DFT results

With r2SCAN + spin-orbit coupling, we obtain for CaN2Cl2 [No. 12] a spin-orbit-induced spin splitting in the valence band of 0.00 meV, a valence-band spin-splitting strength αv of 0.00 eV Å, a magnitude of the conduction-band spin splitting of 0.00 meV and a k-linear conduction-band spin-splitting coefficient of 0.00 eV Å.

With DFT (r2SCAN), we obtain for V6CrAl [Pm-3] a compression modulus of 166 GPa.